HfO₂ in the polar orthorhombic Pca2_1 structure with Al replacing 3.12% and Y replacing 3.12% of the cations, charge-balanced by vacancies on 1.56% of the O sites, stress-free, Hf₃₀AlYO₆₃ SQS supercell, one configuration
functional: DFT (LDA)
remark: not checked against measurements
Hill bulk modulus: 222 GPa
Hill shear modulus: 109 GPa

MgAl₂O₄ (space group Fd3̄m), spinel, uniaxial-stress tension along [110]
functional: DFT (r2SCAN)
remark: not checked against measurements; approximate; only a few wavevectors were tested
true stress at the first instability (by a soft phonon): 24.9 GPa
engineering tensile strain at the first instability: 15.6 %